HSE06 gives a neutral Ge vacancy in SrMoGeO5 (C2/c) (32-atom cell) (remark: doubtful) a net spin moment of the cell of 1.998 μB.

PBEsol predicts that a neutral Ga vacancy in GaAl4BN6 (P3) (72-atom cell) has a net spin moment of the cell of 3 μB and a largest spin moment on one atom of 0.404 μB.

r2SCAN predicts that As incorporated on the Sn sublattice (AsSn) in Ca6Sn2NF (I4/mmm, No. 139) (1 in 6) (remark: doubtful) has a net spin moment of the cell of 0.207 μB and a largest spin moment on one atom of 0.005 μB.

r²SCAN+rVV10 gives Cd incorporated on the Y sublattice (CdY) in 2H-YCuO2 (1 in 8) a net spin moment of the cell of 1 μB and a largest spin moment on one atom of 0.114 μB.

HLE17 predicts that Ce incorporated on the La sublattice (CeLa) (site 2 of 2) in SrLa2SnO6 (R3, No. 146) (1 in 8) has a net spin moment of the cell of 1.002 μB and a largest spin moment on one atom of 1.036 μB.

PBEsol gives a neutral Ti-on-Mg antisite in MgTiCu4 (P4/mmm) (24-atom cell) (remark: doubtful) a net spin moment of the cell of 1.494 μB.

r2SCAN gives Sn incorporated on the B sublattice (SnB) in KBO2 (R-3c, No. 167) (1 in 12) a net spin moment of the cell of 1 μB and a largest spin moment on one atom of 0.236 μB.

PBEsol0 gives Mn at a substitutional site (MnGe) (site 1 of 2) in Ge (P43212, No. 96) (1 in 48) a net spin moment of the cell of 3 μB and a largest spin moment on one atom of 3.994 μB.

r2SCAN gives a neutral Pb vacancy (VPb) in dugganite-type Pb3Mn3P2TeO14 (46-atom cell) (remark: not the ground state) a net spin moment of the cell of 28 μB and a largest spin moment on one atom of 4.218 μB.

PBEsol gives Ti incorporated on the W sublattice (TiW) in hexagonal WO3 (P6/mmm, No. 191) (16.7% Ti) (remark: doubtful: the moment doesn't fit the electron count, so bands are partly filled on this k-mesh) a net spin moment of the cell of 1.752 μB and a largest spin moment on one atom of 0.185 μB.

LDA predicts that a neutral native C interstitial (C_i) in NiC2N2S2 (C2/m, No. 12) (42-atom cell) has a net spin moment of the cell of 9.964 μB and a largest spin moment on one atom of 1.240 μB.

r2SCAN predicts that neutral Ni on the Ir site (NiIr) in IrNi5 (P-62m, No. 189) (36-atom cell) (remark: doubtful) has a net spin moment of the cell of 28.1 μB.

PBEsol predicts that a neutral P vacancy (VP) (site 3 of 4) in InAl2BP4 (Cm, No. 8) (32-atom cell) (remark: doubtful) has a net spin moment of the cell of 0.973 μB.

OFR2 gives a neutral Cr vacancy (VCr) (site 1 of 3) in pseudo-hollandite TlCr5S8 (28-atom cell) (remark: not the ground state) a net spin moment of the cell of 24 μB and a largest spin moment on one atom of 2.926 μB.

PBEsol predicts that a neutral Sc vacancy (VSc) in Y3ScO6 (Cmc21, No. 36) (40-atom cell) has a net spin moment of the cell of 3 μB and a largest spin moment on one atom of 0.308 μB.

r²SCAN+rVV10 predicts that a neutral Cs vacancy (VCs) in Cs2CdNiF6 (Fm-3m, No. 225) (30-atom cell) (remark: not the ground state) has a net spin moment of the cell of 7 μB and a largest spin moment on one atom of 1.987 μB.

HSE06 gives Co substituting for Al in AlN (F-43m) (1 in 27) a net spin moment of the cell of 4 μB and a largest spin moment on one atom of 2.930 μB.

HSE06 predicts that Nb substituting for Mg in chalcopyrite MgSiAs2 (I-42d) (1 in 16) has a net spin moment of the cell of 1 μB and a largest spin moment on one atom of 0.716 μB.

PBEsol gives a neutral Sr vacancy (VSr) in CsSr2Nb3O10 (P4/mmm, No. 123) (32-atom cell) (remark: doubtful: the moment doesn't fit the electron count, so bands are partly filled on this k-mesh) a net spin moment of the cell of 0.710 μB and a largest spin moment on one atom of 0.080 μB.

PBEsol gives Rh incorporated on the Si sublattice (RhSi) in C-type Lu2Si2O7 (1 in 6) a net spin moment of the cell of 1 μB and a largest spin moment on one atom of 0.462 μB.

r2SCAN gives Ag incorporated on the Zn sublattice (AgZn) in LiNbO3-type ZnTiO3 (12.5% Ag) a net spin moment of the cell of 1 μB and a largest spin moment on one atom of 0.417 μB.

r2SCAN predicts that Rh incorporated on the Mg sublattice (RhMg) in MgSiO3 ilmenite (1 in 14) has a net spin moment of the cell of 1 μB.

TASK predicts that Bi incorporated on the Te sublattice (BiTe) (next to 2 Cd and 2 Mg) in Mg3CdTe4 (P-4m2, No. 115) (1 in 16) (remark: doubtful) has a net spin moment of the cell of 0.341 μB and a largest spin moment on one atom of 0.118 μB.

r2SCAN gives As substituting for Cd in stannite Cu2CdSiTe4 (I-42m) (1 in 4) (remark: doubtful) a net spin moment of the cell of 0.111 μB and a largest spin moment on one atom of 0.041 μB.

LDA gives Be substituting for Ag in AgC4N3 (Ima2) (1 in 4) a net spin moment of the cell of 0.999 μB and a largest spin moment on one atom of 0.113 μB.

r²SCAN+rVV10 gives P substituting for Te (next to 4 Zn) in HgZn2S2Te (P3m1) (1 in 8) (remark: doubtful) a net spin moment of the cell of 0.000 μB and a largest spin moment on one atom of 0.000 μB.

optB88-vdW gives La incorporated on the vanadium sublattice (La_V) in L12 VPd3 (1 in 8) (remark: doubtful) a net spin moment of the cell of 9.071 μB.

r2SCAN gives Fe substituting for Ni (16-fold site) in UNi5 (F-43m) (1 in 20) (remark: doubtful: the moment doesn't fit the electron count, so bands are partly filled on this k-mesh) a net spin moment of the cell of 2.148 μB and a largest spin moment on one atom of 3.130 μB.

r2SCAN gives a neutral Rb vacancy in CsRbNa2Se2 (P4mm) (24-atom cell) a net spin moment of the cell of 0.997 μB and a largest spin moment on one atom of 0.190 μB.

r2SCAN predicts that neutral H in an interstitial position (H_i) in Ca3UO6 (R-3, No. 148) (40-atom cell) has a net spin moment of the cell of 1.001 μB and a largest spin moment on one atom of 0.735 μB.

PBEsol predicts that Sc at a substitutional site (ScNi) in Ni (1 in 27) (remark: doubtful) has a net spin moment of the cell of 13.49 μB.

r²SCAN+rVV10 gives Mg substituting for Ag in CsAgTeS3 (P21/c) (1 in 4) (remark: doubtful) a net spin moment of the cell of 1 μB.